Simulation summary

pyrite-type NiSe2 in Pa-3, no. 205 (temperature: 300) was studied in Boltzmann equation in r2SCAN (remark: without scattering by spins), where its r²SCAN-calculated mean κph at 300 K equals 9.23 W/(m K), its κ_lat along the lowest-conductivity axis (T = 300 K, BTE, r²SCAN) equals 9.23 W/(m K) and its r2SCAN Boltzmann-transport lattice thermal conductivity anisotropy (highest/lowest direction) at 300 K equals 1.00.

Within Boltzmann equation in r2SCAN, Na4WO5 in P21/c, no. 14 (temperature: 300) is found to have a r²SCAN-calculated mean κph at 300 K of 2.65 W/(m K), a κ_lat along the lowest-conductivity axis (T = 300 K, BTE, r²SCAN) of 2.28 W/(m K), a r2SCAN Boltzmann-transport lattice thermal conductivity anisotropy (highest/lowest direction) at 300 K of 1.31, a mean relative phonon linewidth at 300 K (r2SCAN) of 3.4 % and a r2SCAN BTE coherent share of κ_lat at 300 K of 17.63 %.

SbAs3O6 in P213 (temperature: 300) was studied in Boltzmann equation in r2SCAN (remark: relaxed again to a volume 15% smaller than its try's), where its r²SCAN-calculated mean κph at 300 K equals 0.38 W/(m K), its κ_lat along the lowest-conductivity axis (T = 300 K, BTE, r²SCAN) equals 0.38 W/(m K), its r2SCAN Boltzmann-transport lattice thermal conductivity anisotropy (highest/lowest direction) at 300 K equals 1.00, its average phonon linewidth-to-frequency ratio at 300 K from the Boltzmann transport equation with r2SCAN equals 6.36 % and its r2SCAN BTE coherent share of κ_lat at 300 K equals 67.95 %.

As measured, GaN (P63mc) has a thermal conductivity of 210 W/(m K) (hexagonal). Within Boltzmann equation in r2SCAN, GaN (temperature: 300) is found to have a r²SCAN-calculated mean κph at 300 K of 230.5 W/(m K), a κ_lat along the lowest-conductivity axis (T = 300 K, BTE, r²SCAN) of 229.64 W/(m K), a r2SCAN Boltzmann-transport lattice thermal conductivity anisotropy (highest/lowest direction) at 300 K of 1.01, an average phonon linewidth-to-frequency ratio at 300 K from the Boltzmann transport equation with r2SCAN of 0.20 % and a r2SCAN BTE coherent share of κ_lat at 300 K of 0.00 %.

MnGe3O8 in Cmmm, no. 65 (temperature: 300) was studied in Boltzmann equation in r2SCAN (remark: without scattering by spins), where its r²SCAN-calculated mean κph at 300 K equals 40.1 W/(m K), its κ_lat along the lowest-conductivity axis (T = 300 K, BTE, r²SCAN) equals 32.32 W/(m K) and its r2SCAN Boltzmann-transport lattice thermal conductivity anisotropy (highest/lowest direction) at 300 K equals 1.60.

Within Boltzmann equation in r2SCAN, CuAl3Sb2Te2 in P-4m2 (temperature: 300) is found to have a r²SCAN-calculated mean κph at 300 K of 14.9 W/(m K), a κ_lat along the lowest-conductivity axis (T = 300 K, BTE, r²SCAN) of 10.54 W/(m K), a r2SCAN Boltzmann-transport lattice thermal conductivity anisotropy (highest/lowest direction) at 300 K of 1.62, an average phonon linewidth-to-frequency ratio at 300 K from the Boltzmann transport equation with r2SCAN of 0.76 % and a r2SCAN BTE coherent share of κ_lat at 300 K of 0.41 %.

Al4GeSiAs4 in R3m (temperature: 300) was studied in Boltzmann equation in r2SCAN, where its r²SCAN-calculated mean κph at 300 K equals 75.9 W/(m K), its κ_lat along the lowest-conductivity axis (T = 300 K, BTE, r²SCAN) equals 60.03 W/(m K), its r2SCAN Boltzmann-transport lattice thermal conductivity anisotropy (highest/lowest direction) at 300 K equals 1.40 and its average phonon linewidth-to-frequency ratio at 300 K from the Boltzmann transport equation with r2SCAN equals 0.25 %.

Ba4Ca2NdAgHf8O24 in Pm, no. 6 (temperature: 300) was studied in Boltzmann equation in r2SCAN, where its r²SCAN-calculated mean κph at 300 K equals 1.94 W/(m K), its κ_lat along the lowest-conductivity axis (T = 300 K, BTE, r²SCAN) equals 1.80 W/(m K), its r2SCAN Boltzmann-transport lattice thermal conductivity anisotropy (highest/lowest direction) at 300 K equals 1.14, its mean relative phonon linewidth at 300 K (r2SCAN) equals 3.8 % and its r2SCAN BTE coherent share of κ_lat at 300 K equals 36.71 %.

InGaTeO6 in P42nm, no. 102 (temperature: 300) was studied in Boltzmann equation in r2SCAN, where its r²SCAN-calculated mean κph at 300 K equals 13.5 W/(m K), its κ_lat along the lowest-conductivity axis (T = 300 K, BTE, r²SCAN) equals 13.21 W/(m K), its r2SCAN Boltzmann-transport lattice thermal conductivity anisotropy (highest/lowest direction) at 300 K equals 1.07, its average phonon linewidth-to-frequency ratio at 300 K from the Boltzmann transport equation with r2SCAN equals 1.34 % and its r2SCAN BTE coherent share of κ_lat at 300 K equals 3.14 %.

ScAlF6 in R-3 (temperature: 300) was studied in Boltzmann equation in r2SCAN, where its r²SCAN-calculated mean κph at 300 K equals 5.7 W/(m K), its κ_lat along the lowest-conductivity axis (T = 300 K, BTE, r²SCAN) equals 5.13 W/(m K), its r2SCAN Boltzmann-transport lattice thermal conductivity anisotropy (highest/lowest direction) at 300 K equals 1.34, its average phonon linewidth-to-frequency ratio at 300 K from the Boltzmann transport equation with r2SCAN equals 2.16 % and its r2SCAN BTE coherent share of κ_lat at 300 K equals 7.35 %.

CaHfNi2BiSb in P-4m2, no. 115 (temperature: 300) was studied in Boltzmann equation in r2SCAN, where its r²SCAN-calculated mean κph at 300 K equals 6.3 W/(m K), its κ_lat along the lowest-conductivity axis (T = 300 K, BTE, r²SCAN) equals 6.08 W/(m K), its r2SCAN Boltzmann-transport lattice thermal conductivity anisotropy (highest/lowest direction) at 300 K equals 1.06, its average phonon linewidth-to-frequency ratio at 300 K from the Boltzmann transport equation with r2SCAN equals 0.84 % and its r2SCAN BTE coherent share of κ_lat at 300 K equals 1.02 %.

Within Boltzmann equation in r2SCAN, Cs4GaAlBi4 in Pnma, no. 62 (temperature: 300) is found to have a r²SCAN-calculated mean κph at 300 K of 0.29 W/(m K), a κ_lat along the lowest-conductivity axis (T = 300 K, BTE, r²SCAN) of 0.22 W/(m K), a r2SCAN Boltzmann-transport lattice thermal conductivity anisotropy (highest/lowest direction) at 300 K of 1.76, an average phonon linewidth-to-frequency ratio at 300 K from the Boltzmann transport equation with r2SCAN of 3.67 % and a r2SCAN BTE coherent share of κ_lat at 300 K of 20.49 %.

Within Boltzmann equation in r2SCAN, Cs5SiBiAs2 in P21/m, no. 11 (temperature: 300) is found to have a r²SCAN-calculated mean κph at 300 K of 0.20 W/(m K), a κ_lat along the lowest-conductivity axis (T = 300 K, BTE, r²SCAN) of 0.15 W/(m K), a r2SCAN Boltzmann-transport lattice thermal conductivity anisotropy (highest/lowest direction) at 300 K of 1.79, an average phonon linewidth-to-frequency ratio at 300 K from the Boltzmann transport equation with r2SCAN of 7.05 % and a r2SCAN BTE coherent share of κ_lat at 300 K of 49.78 %.

Within Boltzmann equation in r2SCAN, Cs3KPdPtC4 in Cm, no. 8 (temperature: 300) is found to have a r²SCAN-calculated mean κph at 300 K of 2.68 W/(m K), a κ_lat along the lowest-conductivity axis (T = 300 K, BTE, r²SCAN) of 0.67 W/(m K), a r2SCAN Boltzmann-transport lattice thermal conductivity anisotropy (highest/lowest direction) at 300 K of 9.95, an average phonon linewidth-to-frequency ratio at 300 K from the Boltzmann transport equation with r2SCAN of 4.14 % and a r2SCAN BTE coherent share of κ_lat at 300 K of 10.35 %.

KCaVO4 in P21/c, no. 14 (temperature: 300) was studied in Boltzmann equation in r2SCAN (remark: relaxed again to a c axis 11% shorter than its try's), where its r²SCAN-calculated mean κph at 300 K equals 0.90 W/(m K), its κ_lat along the lowest-conductivity axis (T = 300 K, BTE, r²SCAN) equals 0.73 W/(m K), its r2SCAN Boltzmann-transport lattice thermal conductivity anisotropy (highest/lowest direction) at 300 K equals 1.53, its average phonon linewidth-to-frequency ratio at 300 K from the Boltzmann transport equation with r2SCAN equals 6.56 % and its r2SCAN BTE coherent share of κ_lat at 300 K equals 43.19 %.

Within Boltzmann equation in r2SCAN, Cu6Cd3Sb4Se12 in R3, no. 146 (temperature: 300) is found to have a r²SCAN-calculated mean κph at 300 K of 1.81 W/(m K), a κ_lat along the lowest-conductivity axis (T = 300 K, BTE, r²SCAN) of 1.79 W/(m K), a r2SCAN Boltzmann-transport lattice thermal conductivity anisotropy (highest/lowest direction) at 300 K of 1.02, an average phonon linewidth-to-frequency ratio at 300 K from the Boltzmann transport equation with r2SCAN of 3.82 % and a r2SCAN BTE coherent share of κ_lat at 300 K of 9.71 %.

When NaAlSi2O6 (C2/c) is measured, the thermal conductivity is 6.661 W/(m K) (jadeite). jadeite (NaAlSi2O6) (temperature: 300) was studied in Boltzmann equation in r2SCAN, where its r²SCAN-calculated mean κph at 300 K equals 9.6 W/(m K), its κ_lat along the lowest-conductivity axis (T = 300 K, BTE, r²SCAN) equals 8.23 W/(m K), its r2SCAN Boltzmann-transport lattice thermal conductivity anisotropy (highest/lowest direction) at 300 K equals 1.50, its average phonon linewidth-to-frequency ratio at 300 K from the Boltzmann transport equation with r2SCAN equals 1.32 % and its r2SCAN BTE coherent share of κ_lat at 300 K equals 6.27 %.

scheelite ZrGeO4 (temperature: 300) was studied in Boltzmann equation in r2SCAN, where its r²SCAN-calculated mean κph at 300 K equals 13.2 W/(m K), its κ_lat along the lowest-conductivity axis (T = 300 K, BTE, r²SCAN) equals 9.53 W/(m K), its r2SCAN Boltzmann-transport lattice thermal conductivity anisotropy (highest/lowest direction) at 300 K equals 1.57, its average phonon linewidth-to-frequency ratio at 300 K from the Boltzmann transport equation with r2SCAN equals 1.10 % and its r2SCAN BTE coherent share of κ_lat at 300 K equals 3.00 %.

calcite-type AlBO3 in R-3c (temperature: 300) was studied in Boltzmann equation in r2SCAN, where its r²SCAN-calculated mean κph at 300 K equals 44.3 W/(m K), its κ_lat along the lowest-conductivity axis (T = 300 K, BTE, r²SCAN) equals 42.55 W/(m K), its r2SCAN Boltzmann-transport lattice thermal conductivity anisotropy (highest/lowest direction) at 300 K equals 1.06, its average phonon linewidth-to-frequency ratio at 300 K from the Boltzmann transport equation with r2SCAN equals 0.55 % and its r2SCAN BTE coherent share of κ_lat at 300 K equals 1.04 %.

Within Boltzmann equation in r2SCAN, PbPtS in P213 (temperature: 300) is found to have a r²SCAN-calculated mean κph at 300 K of 8.12 W/(m K), a κ_lat along the lowest-conductivity axis (T = 300 K, BTE, r²SCAN) of 8.12 W/(m K), a r2SCAN Boltzmann-transport lattice thermal conductivity anisotropy (highest/lowest direction) at 300 K of 1.00, a mean relative phonon linewidth at 300 K (r2SCAN) of 0.4 % and a r2SCAN BTE coherent share of κ_lat at 300 K of 0.80 %.

As measured, Ga2O3 (β, C2/m) has a thermal conductivity of 21 W/(m K). Ga2O3 in Ia-3 (temperature: 300) was studied in Boltzmann equation in r2SCAN, where its r²SCAN-calculated mean κph at 300 K equals 9.1 W/(m K), its κ_lat along the lowest-conductivity axis (T = 300 K, BTE, r²SCAN) equals 9.11 W/(m K), its r2SCAN Boltzmann-transport lattice thermal conductivity anisotropy (highest/lowest direction) at 300 K equals 1.00, its average phonon linewidth-to-frequency ratio at 300 K from the Boltzmann transport equation with r2SCAN equals 2.60 % and its r2SCAN BTE coherent share of κ_lat at 300 K equals 16.00 %.

When LiYF4 (I41/a) is measured, the thermal conductivity is 6 W/(m K) (single crystal). Within Boltzmann equation in r2SCAN, LiYF4 in I41/a (temperature: 300) is found to have a r²SCAN-calculated mean κph at 300 K of 5.6 W/(m K), a κ_lat along the lowest-conductivity axis (T = 300 K, BTE, r²SCAN) of 5.08 W/(m K), a r2SCAN Boltzmann-transport lattice thermal conductivity anisotropy (highest/lowest direction) at 300 K of 1.33, an average phonon linewidth-to-frequency ratio at 300 K from the Boltzmann transport equation with r2SCAN of 2.10 % and a r2SCAN BTE coherent share of κ_lat at 300 K of 9.00 %.

Within Boltzmann equation in r2SCAN, Sm6MoO12 in R-3, no. 148 (temperature: 300) is found to have a r²SCAN-calculated mean κph at 300 K of 3.49 W/(m K), a κ_lat along the lowest-conductivity axis (T = 300 K, BTE, r²SCAN) of 3.16 W/(m K), a r2SCAN Boltzmann-transport lattice thermal conductivity anisotropy (highest/lowest direction) at 300 K of 1.32, a mean relative phonon linewidth at 300 K (r2SCAN) of 3.0 % and a r2SCAN BTE coherent share of κ_lat at 300 K of 12.83 %.

Mg4Ta2WO12 in R-3, no. 148 (temperature: 300) was studied in Boltzmann equation in r2SCAN, where its r²SCAN-calculated mean κph at 300 K equals 6.6 W/(m K), its κ_lat along the lowest-conductivity axis (T = 300 K, BTE, r²SCAN) equals 6.55 W/(m K), its r2SCAN Boltzmann-transport lattice thermal conductivity anisotropy (highest/lowest direction) at 300 K equals 1.04, its average phonon linewidth-to-frequency ratio at 300 K from the Boltzmann transport equation with r2SCAN equals 1.66 % and its r2SCAN BTE coherent share of κ_lat at 300 K equals 7.56 %.

Within Boltzmann equation in r2SCAN, IrPSe in P213, no. 198 (temperature: 300) is found to have a r²SCAN-calculated mean κph at 300 K of 39.4 W/(m K), a κ_lat along the lowest-conductivity axis (T = 300 K, BTE, r²SCAN) of 39.44 W/(m K), a r2SCAN Boltzmann-transport lattice thermal conductivity anisotropy (highest/lowest direction) at 300 K of 1.00, an average phonon linewidth-to-frequency ratio at 300 K from the Boltzmann transport equation with r2SCAN of 0.19 % and a r2SCAN BTE coherent share of κ_lat at 300 K of 0.15 %.

MgCrRhS4 in Imma, no. 74 (temperature: 300) was studied in Boltzmann equation in r2SCAN (remark: without scattering by spins), where its r²SCAN-calculated mean κph at 300 K equals 22.6 W/(m K), its κ_lat along the lowest-conductivity axis (T = 300 K, BTE, r²SCAN) equals 21.05 W/(m K) and its r2SCAN Boltzmann-transport lattice thermal conductivity anisotropy (highest/lowest direction) at 300 K equals 1.19.

ZnPt2O5 in Pmn21, no. 31 (temperature: 300) was studied in Boltzmann equation in r2SCAN, where its r²SCAN-calculated mean κph at 300 K equals 27.8 W/(m K), its κ_lat along the lowest-conductivity axis (T = 300 K, BTE, r²SCAN) equals 11.71 W/(m K), its r2SCAN Boltzmann-transport lattice thermal conductivity anisotropy (highest/lowest direction) at 300 K equals 4.54, its average phonon linewidth-to-frequency ratio at 300 K from the Boltzmann transport equation with r2SCAN equals 0.66 % and its r2SCAN BTE coherent share of κ_lat at 300 K equals 0.66 %.

MgO2 in Pa-3, no. 205 (temperature: 300) was studied in Boltzmann equation in r2SCAN, where its r²SCAN-calculated mean κph at 300 K equals 39.5 W/(m K), its κ_lat along the lowest-conductivity axis (T = 300 K, BTE, r²SCAN) equals 39.49 W/(m K), its r2SCAN Boltzmann-transport lattice thermal conductivity anisotropy (highest/lowest direction) at 300 K equals 1.00, its average phonon linewidth-to-frequency ratio at 300 K from the Boltzmann transport equation with r2SCAN equals 0.80 % and its r2SCAN BTE coherent share of κ_lat at 300 K equals 2.00 %.

Within Boltzmann equation in r2SCAN, RuBeSi in Fdd2, no. 43 (temperature: 300) is found to have a r²SCAN-calculated mean κph at 300 K of 24.3 W/(m K), a κ_lat along the lowest-conductivity axis (T = 300 K, BTE, r²SCAN) of 20.86 W/(m K), a r2SCAN Boltzmann-transport lattice thermal conductivity anisotropy (highest/lowest direction) at 300 K of 1.32, an average phonon linewidth-to-frequency ratio at 300 K from the Boltzmann transport equation with r2SCAN of 0.66 % and a r2SCAN BTE coherent share of κ_lat at 300 K of 0.92 %.

Within Boltzmann equation in r2SCAN, Al2SbAs in I-42d, no. 122 (temperature: 300) is found to have a r²SCAN-calculated mean κph at 300 K of 43.7 W/(m K), a κ_lat along the lowest-conductivity axis (T = 300 K, BTE, r²SCAN) of 40.73 W/(m K), a r2SCAN Boltzmann-transport lattice thermal conductivity anisotropy (highest/lowest direction) at 300 K of 1.11, an average phonon linewidth-to-frequency ratio at 300 K from the Boltzmann transport equation with r2SCAN of 0.20 % and a r2SCAN BTE coherent share of κ_lat at 300 K of 1.00 %.

Ac2O3 in P-3m1, no. 164 (temperature: 300) was studied in Boltzmann equation in r2SCAN, where its r²SCAN-calculated mean κph at 300 K equals 3.8 W/(m K), its κ_lat along the lowest-conductivity axis (T = 300 K, BTE, r²SCAN) equals 3.55 W/(m K), its r2SCAN Boltzmann-transport lattice thermal conductivity anisotropy (highest/lowest direction) at 300 K equals 1.11, its average phonon linewidth-to-frequency ratio at 300 K from the Boltzmann transport equation with r2SCAN equals 3.40 % and its r2SCAN BTE coherent share of κ_lat at 300 K equals 5.00 %.

CuZn2GaSe4 in I-4, no. 82 (temperature: 300) was studied in Boltzmann equation in r2SCAN, where its r²SCAN-calculated mean κph at 300 K equals 9.4 W/(m K), its κ_lat along the lowest-conductivity axis (T = 300 K, BTE, r²SCAN) equals 9.13 W/(m K), its r2SCAN Boltzmann-transport lattice thermal conductivity anisotropy (highest/lowest direction) at 300 K equals 1.04, its average phonon linewidth-to-frequency ratio at 300 K from the Boltzmann transport equation with r2SCAN equals 1.38 % and its r2SCAN BTE coherent share of κ_lat at 300 K equals 1.67 %.